First-principles data

Calculations on the V_Al defect in cuprous aluminum tetrabromide (space group P4̄2c) with r²SCAN+rVV10 with HSE06 band edges (remark: further charges may be stable) yield an unpaired electron number in the q = +1 state of 0.00, an unpaired electron number in the q = -1 state of 2, an unpaired electron number in the q = -2 state of 1 and an unpaired electron number in the q = -3 state of 0.00.
With r²SCAN with HSE06 band edges, we obtain for the Mg_Al defect in MgAl₂SiN₄ (space group I4̄2m) (in the growth that favours it most) (remark: further charges may be stable) an energy of formation for net charge 0 with the electron chemical potential at the VBM of 1.99 eV and an energy of formation for net charge -1 with the electron chemical potential at the VBM of 3.13 eV.
Calculations on the Li_Zn defect in AgZn₃GaS₅ (silver zinc gallium sulfide) (space group P1) (site 1a at 0.01 0.79 0.41) with r²SCAN with HSE06 band edges (remark: further charges may be stable) yield an unpaired electron number in the q = 0 state of 1 and an unpaired electron number in the q = -1 state of 0.00.
Calculations on Li on Cd's site in CdGaPS (space group R3m) with r²SCAN with HSE06 band edges (remark: further charges may be stable) yield an unpaired electron number in the q = 0 state of 1 and an unpaired electron number in the q = -1 state of 0.00.
With HSE, we obtain for the (112̄0) facet of HgGa₄As₄Se (space group R3m) (top layer HgGa₄As₄Se, then HgGa₄As₄Se, from the bulk band edges) a conduction band minimum below the vacuum level of 4.3 eV.
Calculations on the Csᵢ defect in CsTmS₂ (cesium thulium sulfide) (space group R3̄m) with DD-RSH-CAM (remark: 4f levels left out) yield a donor level (0/+1) above E_v of 3.63 eV and a donor level (0/+1) below E_c of 0.05 eV.
With PBE0, we obtain for the Mg_B–V_N center in hexagonal boron nitride a donor level (0/+1) above E_v of 1.18 eV, an acceptor level (−1/0) above E_v of 4.71 eV and a double acceptor level (−2/−1) above E_v of 5.81 eV.
With r²SCAN, we obtain for the random-alloy phase of Lu₀.₂₅Bi₀.₇₅VO₄ (space group I4₁/a) an enthalpy of formation of -2.4 eV/atom.